First-principles data

According to r2SCAN, interstitial H near the interface of amorphous Al2O3 on β-Ga2O3(-201) (0.0 Å into the β-Ga2O3 from interface 2, bonded to 1 O at charge +1, bonded to 1 Ga at charge -1) (remark: one site in one model; shallow levels aren't counted) has a stable charge across the gap of β-Ga2O3 of 1 e.